DFT results

With r²SCAN+rVV10, we obtain for Bi6IrRh (P-1, No. 2) a Bi 6p orbital occupancy per atom of 3.1 and an occupied Bi 6p band centre relative to E_F of -2.94 eV. Calculations on NiTe5Y6 (C2/m, No. 12) with r²SCAN+rVV10 yield a Te 5p orbital occupancy per atom of 4.6 and an occupied Te 5p band centre relative to E_F of -3.88 eV. With r²SCAN shifted to the HSE06 gap, we obtain for HO2Tb (P21/m, No. 11) (remark: 4f levels left out) an energy at which direct absorption first reaches 1 per micrometre of 6.15 eV, a calculated energy difference ΔE (absorption onset minus band gap) of 0.54 eV, an energy at which direct absorption first reaches 10 per micrometre of 6.51 eV, an optical absorption coefficient for vertical transitions at a wavelength of 589 nm of 0.00 per μm and an ideal solar cell efficiency for a 0.5 μm thick absorber with direct absorption only of 0.0 %. With r2SCAN, we obtain for AsPdSm (P63mc, No. 186) an average QTAIM charge of Sm of 1.69 e, an average QTAIM charge of Pd of -0.72 e and an average QTAIM charge of As of -0.97 e. Calculations on F15VZr3 (R-3c, No. 167) with r²SCAN+U shifted to the HSE06 gap yield an energy at which direct absorption first reaches 1 per micrometre of 5.23 eV, a calculated energy difference ΔE (absorption onset minus band gap) of 1.49 eV, an energy at which direct absorption first reaches 10 per micrometre of 6.85 eV, an optical absorption coefficient for vertical transitions at a wavelength of 589 nm of 0.00 per μm and an ideal solar cell efficiency for a 0.5 μm thick absorber with direct absorption only of 0.0 %. With r2SCAN, we obtain for Heusler InNi2Sc an average Bader volume of Sc of 10.3 Å³, an average Bader volume of Ni of 15.9 Å³ and an average Bader volume of In of 18.1 Å³. With r²SCAN+U, we obtain for BrCaCrO2 (C2/m, No. 12) an effective hole mass parallel to b of 1.1 m_e. Calculations on NiRhSe6 (P-1) with r²SCAN shifted to the HSE06 gap yield a calculated energy difference ΔE (absorption onset minus band gap) of 0.02 eV, an energy at which direct absorption first reaches 10 per micrometre of 1.17 eV, an optical absorption coefficient for vertical transitions at a wavelength of 589 nm of 22 per μm and an ideal solar cell efficiency for a 0.5 μm thick absorber with direct absorption only of 32.9 %.